Computed values

orthorhombic rhodium nickel aluminum phosphide Rh3Ni2Al2P (Pbam) | PBE | formation energy from the elements -0.69 eV/atom
trigonal Cd2SeTe (P3m1) | HSE06@PBE | calculated E_g 0.94 eV
tetragonal yttrium scandium indium nitride Y2Sc2InN5 (I4/mmm), -2.4% isotropic strain within the (001) plane | PBEsol | V/N 12.4 Å³/atom
monoclinic aluminum gallium phosphide AlGa5P6 (Cm), +2% isotropic strain within the (100) plane | PBE | elastic strain energy 8.754 meV/atom | direction-averaged in-plane stress σ_ip (positive for tension) 3.374 GPa
tetragonal barium zirconium titanium oxide Ba2ZrTiO6 (P4/mmm) | PBE (remark: doubtful) | reciprocal of the direction-averaged inverse hole effective mass 1.343 m_0
w-BN (P63mc), -1.6% uniaxial strain along [11-20] | PBE | lowest zone-center optical phonon frequency (negative if imaginary) 472.2 cm^-1 | ε_∞ (isotropic average) 4.608 [measured: unstrained BN (phase not stated): electronic permittivity = 4.5]
tetragonal strontium magnesium hydride SrMgH4 (P4/mmm) | PBEsol | N(E) within ~0.2 eV of E_F 0.059 states/eV per atom
Janus SnSSe (P3m1) | PBE+D3(BJ) | calculated direct band gap 1.233 eV
MoTiN2 (R-3m) | PET-OMat-S (machine-learned potential) | arithmetic mean of the Voigt and Reuss shear moduli 95.06 GPa | Young's modulus (Voigt–Reuss–Hill average) 259.0 GPa | C11 434.9 GPa | C12 236.9 GPa | C13 276.0 GPa | C33 374.6 GPa
cubic intermetallic Ag3Zn (Pm-3m) | PW91 | N(E) within ~0.2 eV of E_F 0.267 states/eV per atom | mean Fermi velocity ⟨v_F⟩ 12.40 10⁵ m/s
VPt2Si3 (Pmc21) | PET-OMat-S (machine-learned potential) | arithmetic mean of the Voigt and Reuss shear moduli 79.45 GPa | Young's modulus (Voigt–Reuss–Hill average) 206.0 GPa | ν_VRH 0.296 | polycrystalline longitudinal elastic wave velocity v_l 5.240 km s⁻¹ | v_t (polycrystal) 2.819 km s⁻¹ | elastic Debye temperature θ_D 383.9 K
Li2NbBiO6 (R3) | PBE | elastic Debye temperature θ_D 274.2 K
AlGa2P2As (Imm2) | GFN1-xTB (tight binding) | incompressibility 64 GPa
tetragonal PbCdGeS4 (I-4), -1.2% isotropic strain within the (001) plane | PBE | elastic strain energy 0.659 meV/atom | direction-averaged in-plane stress σ_ip (positive for tension) -0.291 GPa
hexagonal molybdenum tungsten sulfide MoWS4 (P-6m2), (0001) biaxial strain, ε_∥ = +2%, ε_⊥ = 0 | LDA | lowest zone-center optical phonon frequency (negative if imaginary) 29.11 cm^-1
monoclinic AlB2N3 (Cm) | PBE | static dielectric constant ε_0 8.6